Simulation summary

[rSCAN] orthorhombic Ba2O6ScTa [Pmm2], -1.5% uniaxial strain along [100]: average electron effective mass = 0.69 m_0
[PET-OMAD-S (machine-learned potential)] trigonal Ga2NP [P3m1], +1% biaxial strain in the (0001) plane: strain energy = 1.966 meV per atom, mean in-plane normal stress in the tension-positive convention = 2.100 GPa
[CHGNet 0.3.0 (machine-learned potential)] cubic lithium bismuthide, -1.2% biaxial strain in the (001) plane: lowest optical phonon frequency at Γ (imaginary shown as negative) = 114.3 cm⁻¹
[RPBE] fcc Y [Fm-3m]: D(E) averaged from about 0.2 eV below to about 0.2 eV above EF = 1.456 states/eV per atom, average vF = 3.746 10⁵ m/s
[r²SCAN+rVV10] hexagonal Ga2SeTe [P63mc]: ΔEf = -0.5 eV atom⁻¹
[revPBE+D3(BJ)] rhombohedral Al2AsSb [R3m]: cell volume per atom = 25 Å^3/atom
[PBE+D3(BJ)] monoclinic Nb2Se7TeW2 [Cm], +3% biaxial strain in the (100) plane: cell volume per atom = 22 Å^3/atom
[DFT (PBEsol)] tetragonal HfNi2Si2 [I4/mmm], +1% biaxial strain in the (001) plane: cell volume per atom = 13 Å^3/atom